With r2SCAN+rVV10, we obtain for the reaction CCl4(g) → CCl3* + Cl* (dissociative adsorption; CCl3 goes to the As atom and Cl to the Ga atom) at a threefold atom at the trench's edge and the dimer atom that it bears (bare Ga and bare As) on clean GaAs(001) with the β2(2×4) reconstruction (2.55 nm² surface cell) (remark: a carrier lies partly on the slab's underside) a zero-point vibrational energy (ZPVE) correction to the adsorption energy of the reactant before it reacts of 0.01 eV and a ZPE(product) − ZPE(separated reactants) of 0.02 eV.
With B3LYP-D4/C-PCM, we obtain for the transition state in the aqueous cleavage of the Si-Si bond of SiH2-Si on an edge of a ten-atom cage cut from silicon and capped with H, as on a (100) face (a cluster model of silicon) by acid hydrolysis with H3O⁺ (3 further explicit waters, etchant at 1 mol/L, direct path with no adduct; at this point: Si-O forms, Si-Si breaks and 2 H transfers) a Si–Si_LG distance (LG: leaving group) of 3.576 Å, a magnitude of the imaginary frequency ν‡ of 560 cm⁻¹, a length of the forming Si–O bond of 1.730 Å and an angle of the bond being formed to the leaving-group bond of 167 degrees.
Calculations on BAs (space group F-43m) doped with Be to 2.3×10²¹ cm⁻³ (6.25% substitution of B) (regularly spaced neutral dopants, constrained to the pristine r2SCAN cell, no SO coupling) with TASK on r2SCAN geometries (remark: the same calculation in HSE06 missed its lab check) yield a computed ΔE<sub>g</sub> on doping (host-like band edges) of -0.065 eV.
With RPBE//rev-vdW-DF2, we obtain for MoOCl<sub>4</sub>(ads) → MoCl<sub>4</sub>(ads) + O(ads) on Mo(110) at a CH<sub>3</sub> precoverage of 7.1 nm⁻² (surface cell area 1.12 nm²) (remark: the barrier may be too high, as the path starts above the reactants' lowest state; the layer rearranges into a higher form than its reference, and a lower one may exist; any barrier to entering the layer is left out) an E<sub>a</sub>,app (from the gas-phase reactant) of 0.88 eV.